DFT results

- Al16Ga30B2N48:C at a strain of −1.05%: HSE (32% exact exchange) with Kumagai-Oba charge correction (+/−) depth 0.286 eV, correlation energy U -0.189 eV
- Al48N48:Se at a strain of −1%: r2SCAN (Freysoldt) (+/−) depth 0.190 eV, optical ionisation energy 0.717 eV
- Ge in Al36Ga10B2N48: r2SCAN (Freysoldt) (+/−) depth -0.120 eV, correlation energy U 0.350 eV, optical ionisation energy 1.37 eV
- O in Al25Ga23N48: HSE (32% exact exchange) with Kumagai-Oba charge correction (+/−) depth 0.273 eV, correlation energy U -0.261 eV